Simulation summary

CrB-type strontium monosilicide
functional: rev-vdW-DF2
net magnetization: 0.00 Bohr magnetons per atom

calcium monofluoride (P4/nmm)
functional: vdW-DF3-opt2
net magnetization: 0.00 Bohr magnetons per atom